First-principles data

According to r²SCAN, O trapped at a vacancy of C in Ti2AlC [P63/mmc] (O next to 6 Ti) has a vibrational energy ħω of O in the fixed host (lowest of three modes) of 51 meV, a vibrational energy ħω of O in the fixed host (middle of three modes) of 60 meV and a vibrational energy ħω of O in the fixed host (highest of three modes) of 60 meV.
At the r2SCAN+rVV10//rev-vdW-DF2 level, *CH2CH → *C2H2 + *H on the Al/Ni-terminated NiAl(110) facet (remark: the same calculation in rev-vdW-DF2 missed its lab check) shows an activation barrier from the adsorbed reactant of 0.50 eV.
According to RPBE, CrB-type TaB (remark: not checked against measurements) has an electron-phonon coupling constant λ of 0.248, a transport electron-phonon coupling constant λ_tr (along a) of 0.241, a transport electron-phonon coupling constant λ_tr (along b) of 0.249, a transport electron-phonon coupling constant λ_tr (along c) of 0.241 and a logarithmic average phonon energy ω_log of 28.0 meV.
At the optB88-vdW on rev-vdW-DF2 geometries level, an ordered monolayer of the phosphonic acid C6H2F5O3P (R-PO(OH)2 → RPO3H* + H*, R = pentafluorophenyl, H* on a surface anion) on clean Cu2O(111) (coverage 3.23 molecules nm⁻², 2 per surface cell) (remark: this kind of calculation missed its lab check; such changes were mostly too negative; a non-stoichiometric surface may be more stable; includes a rearrangement of the surface) shows a change in work function on coating (the step in the vacuum level, with no band bending) of 0.58 eV.
According to r2SCAN+rVV10, a surface In atom (bonded to 4 O, and to Cl of the adsorbate; 1.0 Å below the adsorbate-free surface's top heavy atom) beside intact adsorbed InCl3 on bare a-InGaZnO4 surface (0.86 nm⁻² coverage) (remark: one small patch, and a learned potential made the glass) has a shortest bond length In-O of 1.96 Å, a longest bond length In-O of 2.40 Å and a bond length In-Cl (to the adsorbate) of 2.63 Å.
According to transition-state theory on r2SCAN+rVV10, the reaction Hf(NMe2)4 → C8H23HfN4* + H* (by C-H scission, on the surface's metal atoms; Hf(NMe2)4 = tetrakis(dimethylamido)hafnium) on W(110)-(2×1)-O (0.5 ML, threefold hollow sites) (cell footprint 1.13 nm², gas pressure set to 10 Pa) (remark: this method missed its lab check on sticking probabilities; assumes that the H is carried off; the adsorbed molecule has a nearly broken bond; with estimated vibrations) has a log10 of the net rate per site in s⁻¹, ignoring competing reactions (150 °C) of 4.1, a log10 of the net rate per site in s⁻¹, ignoring competing reactions (250 °C) of 4.1, a log10 of the net rate per site in s⁻¹, ignoring competing reactions (350 °C) of 4.0 and a log10 of the net rate per site in s⁻¹, ignoring competing reactions (450 °C) of 4.0.
According to HSE06 on r2SCAN geometries, F substituting for Se at the (111) coherent twin boundary in ZnSe [F-43m] (ortho-twin, in the +1 charge state) (remark: not checked against measurements) has a segregation energy (on the site nearest the fault plane, negative if bound, from the side of the polar fault on which the guest's energy is lower) of -0.016 eV.
According to ωB97M-V/C-PCM//B3LYP-D4, In–Sb oxidation by H2O2(aq) in InSb modeled as the InCl2(H2O)-SbH2 cluster (multistep oxidation in 1 M etchant with 3 extra explicit solvent waters) (remark: this method missed its lab check; probably too high, as this functional overestimates saddles with a long O-O bond; includes the metal's uptake of water; the metal may hold too few waters) has a Gibbs energy of the first transition state relative to the separated reactants (Sb-O forms, O-O breaks and 3 H transfers, 25 °C) of 118.5 kJ/mol.
At the rev-vdW-DF2 level, a stack of MoSe2, MoSe2 and WSe2 (bottom to top) in AbA BcB AbA stacking (anion positions in capital letters, lowest plane first, strained to remove the lattice mismatch) (remark: not checked against measurements) shows a valence band maximum relative to the vacuum above of -5.175 eV and a conduction band minimum relative to the vacuum above of -4.135 eV.
At the r2SCAN-D4//PBE0-D3(BJ) level, the gas-phase reaction HfBr(OMe)3 → Hf(OMe)3 + Br (remark: not checked against measurements) shows a bond dissociation enthalpy at 298 K of 450.3 kJ/mol.
According to PBE0-D3(BJ)/SMD//B3LYP-D4, aqueous-phase Si–N bond scission by F⁻/NH4⁺ in the SiN_x model cluster SiF3-N(SiH3)2 (3 additional explicit water molecules, 1 M preassociated etchant, associative pathway) (remark: this method missed its lab check; no saddle was found, so a constrained structure stands in for it; in ωB97M-V/SMD it lies below a neighboring minimum, so is no barrier from that side) has a Gibbs energy of the first transition state relative to the separated reactants (Si-F forms, 25 °C) of 28.9 kJ/mol.
According to PBE0-D3(BJ)//ωB97X-D3(BJ), the gas-phase dissociative ionization e⁻ + Ti(MeCp)Br3 → Ti(MeCp)Br2⁺ + Br + 2 e⁻ (remark: not checked against measurements) has a thermochemical threshold energy at 0 K of 10.45 eV.